1. reaction Ru(C6H6)(chd)* → Ru(cyclo[CCHCHCHCHCH])(chd)* + H* on Ru(10-15) precovered with 11.8 H per nm², 1.69 nm² cell, chd: 1,3-cyclohexadiene: harmonic transition-state theory on r²SCAN+rVV10//rev-vdW-DF2 (remark: the same calculation in rev-vdW-DF2 missed its lab check on clean surfaces' barriers; an adsorbate's ring lies on the surface, and has nearly left its metal; may be too fast, as any rise to the separated fragments isn't counted) log10 of the forward rate constant in s⁻¹ (200 °C) 5.3, log10 of the forward rate constant in s⁻¹ (300 °C) 6.7, log10 of the forward rate constant in s⁻¹ (400 °C) 7.7
2. amorphous In-Ga-Zn oxide (In:Ga:Zn = 2:3:1), O atom (bonded to 1 In and 2 Ga; 2.78 Å from the defect) at an O vacancy holding one H (charge -1; as H on metal; the missing O was bonded to 1 In, 2 Ga and 1 Zn; nearest metals In at 1.6 Å, Ga at 2.0 Å, Ga at 2.1 Å, Zn at 2.7 Å and Ga at 3.5 Å): HSE06 on r²SCAN geometries (remark: such values missed their lab check; a learned potential made the glass; it may ionize in a larger cell; metals trap two of the electrons, and in HSE06 such forms are almost never as stable as charge +1) quadrupole coupling C_Q of ¹⁷O 4.65 MHz